{"formula": "CrWMoO9", "sg": "P2/m, #10", "xc": "DFT-PBEsol", "remark": "doubtful: the cell and its end members may not have kept one structure", "energy of mixing from W2MoO9 and Cr2MoO9 in the Cmmm structure [meV/atom]": 19.17}